First-principles data

When HfB$_{2}$ in P6/mmm, no. 191 (fixed TiB$_{2}$ cell) is calculated with DFT (PBEsol), the phonon contribution to the basal-plane electrical resistivity at 300 K is 2.833 μΩ-cm, the phonon resistivity ρ$_{ph}$ parallel to c at T = 300 K is 3.684 μΩ-cm, the electron-phonon interaction constant lambda is 0.109 and the 300 K electron mean free path is 72.72 nm. As measured, unstrained HfB2 (hexagonal, P6/mmm) has a resistivity of 8.8 μΩ cm (298 K).